Computed values

Ti4N5 (space group I4/m, #87); r²SCAN; lowest zone-center optical phonon frequency (negative if imaginary): 88.94 cm⁻¹
B4PAsSb2 (space group Pmm2, #25), at 2 GPa; PBEsol; lowest zone-center optical phonon frequency (negative if imaginary): 108.1 cm⁻¹
NbPtGa (space group F-43m, #216); PBEsol; lowest zone-center optical phonon frequency (negative if imaginary): 191.5 cm⁻¹
MgZn6Se7 (space group R3m, #160); PBEsol; lowest zone-center optical phonon frequency (negative if imaginary): 25.21 cm⁻¹; average high-frequency dielectric constant: 7.015; Tr(κL)/3 at room temperature: 12.08 W/m-K; κL (⊥ c, 300 K): 12.81 W/m-K; direction-averaged lattice contribution to the thermal conductivity at room temperature with every element isotopically pure: 12.58 W/m-K; static refractive index n(0) averaged over directions: 2.649
Ti2Ni3 (space group C2/m, #12), lattice fixed to that of Ti2Au3; PBEsol; lowest zone-center optical phonon frequency (negative if imaginary): 36.43 cm⁻¹
ZrS3 (space group P21/m, #11), -1% uniaxial deformation along [100]; PET-OMat-S+D3(BJ) (machine-learned potential); lowest zone-center optical phonon frequency (negative if imaginary): 72.45 cm⁻¹
Co3Nb2O8 (space group P-1, #2); PBEsol; lowest zone-center optical phonon frequency (negative if imaginary): 93.43 cm⁻¹
Ra2YMoO6 (space group Fm-3m, #225); HSE06; lowest zone-center optical phonon frequency (negative if imaginary): 86.07 cm⁻¹
SrCuP (space group F-43m, #216); PBEsol+D3(BJ); lowest zone-center optical phonon frequency (negative if imaginary): 83.48 cm⁻¹
VW2 (space group I4/mmm, #139), +4.5% [001]/[110] shear strain; r²SCAN; lowest zone-center optical phonon frequency (negative if imaginary): 163.0 cm⁻¹
ordered Al2Se1.5S1.5 (space group Cm, #8); r2SCAN+D3(BJ); lowest zone-center optical phonon frequency (negative if imaginary): 55.42 cm⁻¹
ordered In0.75Ga0.25P0.75As0.25 (space group Cm, #8); MACE-MPA-0 (machine-learned potential); lowest zone-center optical phonon frequency (negative if imaginary): 55.19 cm⁻¹